ω-Ta [P6/mmm]
functional: DFT (r2SCAN)
lowest q = 0 optical phonon frequency ν_opt (minus sign if imaginary): -99.83 cm^-1

NbWS4 [Cm], (100) biaxial strain, ε = -1%
functional: r2SCAN+D3(BJ)
lattice parameter a: 12.24 Å
unit-cell edge length b: 3.221 Å
unit-cell parameter c: 5.598 Å
density: 6.165 g/cc
average nearest-neighbour interatomic distance: 2.410 Å
minimum distance from S to its nearest neighbors: 2.400 Å